{"formula": "(110)-oriented tetragonal MnRu₅Al₄ surface", "sg": "P4/mmm, no. 123", "case": "8.4 Å thick layer", "xc": "DFT (LDA)", "remark": "doubtful: it includes the strain energy of another functional's geometry", "surface energy γ [J/m2]": 2.84}
{"formula": "(100)-oriented orthorhombic YScAg₄ surface", "sg": "Cmmm, no. 65", "case": "7.6 Å thick layer", "xc": "DFT-r2SCAN", "average nearest-neighbor distance [Å]": 2.896, "height difference between the highest and lowest nuclei in the film [Å]": 5.383, "smallest interatomic separation [Å]": 2.812}
{"formula": "Ga2NP", "sg": "Cm", "case": "(010) surface, 7.0 Å film", "xc": "DFT (LDA)", "remark": "doubtful: it includes the strain energy of another functional's geometry", "surface energy γ [J/m2]": 0.95}
{"formula": "tetragonal Pt₆AgIn", "sg": "P4/mmm, no. 123", "case": "Mg-on-Ag substitution, substituted fraction x = 1/4", "xc": "DFT-r2SCAN", "DOS within ~0.4 eV of EF [states/eV per atom]": 0.780}